Calculated properties

We ran the RPA on the bulk modulus (on r2SCAN's orbitals) on KSrGeNbO₆ (F4̄3m) and found that its bulk modulus by the RPA is 196 GPa.